DFT results

compound & symmetry & method & result \\
\hline
GaIn2Ag & P4/mmm & r²SCAN & mean Bader effective charge QB of Ag -0.26 e; mean Bader effective charge QB of In 0.17 e; mean Bader effective charge QB of Ga -0.07 e \\
Au3Yb5 & I4/mcm & r²SCAN & mean Bader effective charge QB of Yb 1.16 e; mean Bader effective charge QB of Au -1.94 e \\
Rh4Mg3Si & R-3m & r²SCAN & mean Bader effective charge QB of Mg 1.59 e; mean Bader effective charge QB of Rh -1.33 e; mean Bader effective charge QB of Si 0.56 e \\
SnMgCs2Br6 & Fm-3m & r²SCAN+rVV10 & mean Bader effective charge QB of Cs 0.87 e; mean Bader effective charge QB of Mg 1.71 e; mean Bader effective charge QB of Sn 1.24 e; mean Bader effective charge QB of Br -0.78 e \\